First-principles data

Zn3Rh4Sc in No. 166; r²SCAN; mass per unit volume 9.66 g/cc; decomposition energy (negative if stable) 5 meV per atom; atomisation energy per atom 4.40 eV/atom; N(EF) 0.44 per eV per atom
BiCu3La3Sb3 in No. 5; derived from AMSET without the carriers' screening of phonons (r2SCAN's bands fitted to HSE06's, with spin-orbit coupling), and from the phonons' Boltzmann equation (r2SCAN); peak p-type ZT at 900 K with the lattice thermal conductivity scaled from 300 K 1.75
Bi4Ba3O12 in No. 229; r²SCAN; energy width ΔE of the transparent range above the lowest plasmon resonance 0.22 eV; bandwidth of hyperbolic dispersion 0.00 eV; C*ab 9; CIE L* 36; a* -3; CIELAB yellow-blue coordinate b* -8
Ga3ZnCd2As3S3 in No. 25, donors: 5, acceptors: 5, bias: 0.3; HSE06 with spin-orbit coupling; calculated Eg^dir − Eg 0.00 eV; n-region electron density-of-states mass mde 0.14 mₑ
Tm3As2S3 in I4/mmm; r2SCAN+rVV10, from the optical spectrum; plasma frequency of the conduction electrons 5.38 eV
(21-1)-oriented Pd3Si2 surface in No. 11; r²SCAN; WF 4.84 eV
VTcTe in F-43m, (311) surface; r2SCAN+rVV10 (remark: may be polar); specific surface energy 1.57 J m-2
cubic BaF2 in No. 225, temperature: 300; Boltzmann equation in the hybrid HSE06; orientationally averaged κph at T = 300 K from the BTE with HSE06 force constants 5.27 W m-1 K-1; HSE06-BTE phonon thermal conductivity at 300 K, minimised over all directions 5.27 W m-1 K-1; lattice thermal conductivity anisotropy ratio κ_max/κ_min at 300 K (BTE, HSE06) 1.00; average phonon broadening relative to mode frequency at 300 K from the BTE with the HSE06 hybrid functional 4.30 %; relative coherence contribution to the lattice thermal conductivity at 300 K (BTE, HSE06) 2.95 % [experimental value: thermal conductivity 0.109 W/(cm K) (single crystal, 305 K)]
(110)-oriented VLiO3 surface in No. 60; r²SCAN; specific surface energy 0.34 J m-2
RbTeO3 in No. 15; r²SCAN; mass per unit volume 5.71 g/cc; decomposition energy (negative if stable) 99 meV per atom; atomisation energy per atom 3.62 eV/atom
Sn4ZnCu3Lu4 in No. 156; r²SCAN; net magnetic moment μ 0.00 μB/atom
KMoS in P63/m; r²SCAN (remark: the magnetic order is undecided); maximum atomic magnetic moment μ_max 0.08 μB; saturation magnetic polarisation Js 0.01 T; abs((N_↑ − N_↓)/(N_↑ + N_↓)) at EF 2 %; energy gain of the FM state over the most stable alternative spin configuration 2 meV per magnetic atom
(100)-oriented Tc5Si3 surface in No. 140; PBEsol; WF 4.58 eV
(10-10)-oriented SnIrMg2 surface in No. 194; r²SCAN; specific surface energy 1.22 J m-2
La2SnS5 in Pbam, (221) surface; r2SCAN+rVV10; specific surface energy 0.76 J m-2
TaHfSi in No. 129; r2SCAN, intrinsic part, bands filled at 300 K; spin Hall conductivity (r2SCAN) -588 ħ/e S/cm; r²SCAN intrinsic SHC for a spin current polarized along its flow direction 149 ħ/e S/cm
Hf6AlO9N3 in No. 146; r²SCAN; mass per unit volume 9.90 g/cc; decomposition energy (negative if stable) 54 meV per atom; atomisation energy per atom 7.48 eV/atom
Ta2Ti2SrBa2NaO12 in No. 115, element: Ta; r2SCAN, with a core hole; site-averaged tantalum 4f7/2 XPS binding energy calculated with a core hole 24.84 eV; maximum Ta 4f7/2 BE difference between sites 0.00 eV
BiAu4Ag2 in No. 63; r²SCAN; mass per unit volume 14.62 g/cc; decomposition energy (negative if stable) 44 meV per atom; atomisation energy per atom 3.11 eV/atom; N(EF) 0.34 per eV per atom
Cu2ZnGaSi2P3S3 in P31, (11-21) surface; r2SCAN+rVV10 (remark: may be polar); specific surface energy 1.03 J m-2
BaCaPCl in R3m; r²SCAN; net magnetic moment μ 0.00 μB/atom
YGaH2 in Cmcm, (111) surface; r2SCAN+rVV10; WF 3.91 eV
Ru2BaSi2 in No. 70; r²SCAN; mass per unit volume 6.46 g/cc; decomposition energy (negative if stable) -78 meV per atom; atomisation energy per atom 5.51 eV/atom; N(EF) 0.24 per eV per atom
NaLiYScSeS3 in R3m; r²SCAN; volume 20.9 Å3/atom